compound; case; method; remark; initial-state indium 1s core-electron binding energy minus its mean value in the film without defects [eV]; initial-state contribution to the In 1s binding energy shift, referenced to the same atom with no defect present [eV]
melt-quenched amorphous InGaZnO4 (quench rate 270 K/ps); "In atom (bonded to 6 O; 3.82 Å from the defect) at an O vacancy holding one H (charge -1; as H on metal; the missing O was bonded to 2 In and 1 Ga; nearest metals In at 1.8 Å, Ga at 2.1 Å, In at 2.4 Å, In at 3.5 Å and Ga at 3.5 Å)"; r2SCAN meta-GGA; "not checked against measurements; a learned potential made the glass; it may ionize in a larger cell; metals trap two of the electrons, and in HSE06 such forms are almost never as stable as charge +1; without the cell's charged background, about 0.2 eV higher per unit of positive charge; with the core hole its sign may differ"; -0.28; -0.32
amorphous In-Ga-Zn oxide (In:Ga:Zn = 5:1:6); "In atom (with a share of the trapped electrons; neighbours O at 2.14, 2.17 and 2.18 Å; nearest metal In at 3.07 Å; 1.49 Å from the defect) at an O vacancy (charge 0; the missing O was bonded to 4 In; nearest metals In at 1.5 Å, In at 2.1 Å, In at 2.2 Å, In at 2.6 Å and Zn at 3.7 Å)"; r2SCAN meta-GGA; "not checked against measurements; a learned potential made the glass; with the core hole its sign may differ"; 0.36; 0.34
amorphous In-Zn mixed oxide with a molar In-to-Zn ratio of 1:1; "In atom (bonded to 5 O; 2.73 Å from the defect) at an O vacancy holding two H (charge +2; as one H on metal and a hydroxyl; the missing O was bonded to 3 In and 1 Zn; nearest metals Zn at 1.9 Å, In at 2.2 Å, In at 2.2 Å, In at 2.7 Å and Zn at 3.3 Å)"; r2SCAN meta-GGA; "not checked against measurements; a learned potential made the glass; the structure isn't a minimum in HSE06; without the cell's charged background, about 0.2 eV higher per unit of positive charge; with the core hole its sign may differ"; 0.65; 0.27
non-crystalline In–Ga–Zn oxide with [In]:[Ga]:[Zn] = 3:1:1; "In atom (neighbours O at 2.13, 2.14, 2.18, 2.22 and 2.29 Å; H at 1.91 Å; nearest metal Zn at 3.09 Å; 1.91 Å from the defect) at an O vacancy holding one H (charge +1; as H on metal; the missing O was bonded to 3 In; nearest metals In at 2.0 Å, In at 2.1 Å, In at 2.2 Å, In at 3.2 Å and Ga at 3.6 Å)"; r2SCAN meta-GGA; "not checked against measurements; a learned potential made the glass; without the cell's charged background, about 0.2 eV higher per unit of positive charge; with the core hole its sign may differ"; 0.23; 0.66